DFT results

According to r²SCAN, a neutral Au-site vacancy (site 1 of 2) in monoclinic Sr2Au6AgZn in C2/m, #12 (30-atom supercell, elemental reference states) has a defect formation enthalpy ΔH_f of 0.61 eV.
At the PBEsol level, In5Te2SeS2 in R-3m shows a min. optical phonon freq. at Γ (imag. as negative) of 35.76 1/cm.
According to HSE06, a Hg-on-Al substitution (13-fold site) in cubic Ti6Ir7Al16 in Fm-3m, #225 (substituted fraction x = 1/16) has a substitution energy of 2.41 eV.
At the r²SCAN level, a Zr-on-La substitution in orthorhombic LiLa2O3H in Immm, #71 (doped with 25% zirconium) shows a unit-cell edge length a of 3.545 angstrom, a unit cell dimension b of 3.779 angstrom, a cell length c of 12.72 angstrom, an average distance from the impurity site to the 9 nearest atoms of 2.463 angstrom and a volumetric strain based on volume per atom of -1.873 %.
According to r2SCAN+D3(BJ), a two-dimensional (2D) nanosheet of monoclinic Hf2Zr2SnS10 in C2/m, #12 (1-layer-thick film) has a conduction-band effective mass of 0.46 m0.
At the LDA level, tetragonal Cd2OTe(110) in I-42d, #122 (film thickness 6.1 Å) (remark: doubtful: it includes the strain energy of another functional's geometry) shows a surface formation energy of 0.52 J/m^2.
According to r2SCAN+D3(BJ), monoclinic Mo3S2Se4 in Cm, #8 (remark: doubtful) has a conduction-band effective mass of 0.64 m0.
At the MACE-MPA-0 (machine-learned potential) level, orthorhombic KRbAg2O4 in Amm2, #38 shows a bulk modulus K of 31 GPa.
According to rMS-RPBEl, neutral antisite Al on the W sublattice in orthorhombic Al2MnWO8 in Cmmm, #65 (48 atoms/cell) has a net spin magnetic moment per cell of 9.072 Bohr magnetons and a largest on-site spin moment of 2.667 Bohr magnetons.
According to PBEsol+DMFT, a P-on-As substitution (site 1 of 3) in orthorhombic Ca2MnNi3As4 in C222, #21 (substituted fraction x = 1/12) has a highest long-lived on-site d-electron moment in the paramagnetic (PM) phase of 3.173 Bohr magnetons and a highest instantaneous on-site magnetic moment of the d electrons of 3.400 Bohr magnetons.
At the AM05 level, a Cr-on-Sn substitution in A15 V3Sn in Pm-3n, #223 (substituted fraction x = 1/8) shows a near-Fermi-level density of states (DOS, window half-width ≈ 0.4 eV) of 1.269 states/eV per atom.
According to r²SCAN, a neutral Cu-site vacancy (3-fold site) in tetragonal Cu8O7 in I-4m2, #119 (copper-rich, 30 atoms/cell) has a defect formation enthalpy ΔH_f of 1.28 eV.
According to vdW-DF-cx, tetragonal Hf2Zr2TiN5(110) in I4mm, #107 (film thickness 4.5 Å) has a near-Fermi-level density of states (DOS, window half-width ≈ 0.2 eV) of 0.485 states/eV per atom.
At the MACE-MPA-0 (machine-learned potential) level, stillwellite-type SrBPO5 in P3221 shows a ΔH_f of -2.86 eV atom⁻¹.
At the PBEsol level, rhombohedral Ba2BiI(10-10) in R-3m, #166 (film thickness 13.1 Å) shows a calculated electronic band gap of 0.00 eV.
According to HSE06, L12 ZrPt3(111) in Pm-3m, #221 (film thickness 9.2 Å) (remark: doubtful: it includes the strain energy of another functional's geometry) has a surface formation energy of 1.96 J/m^2.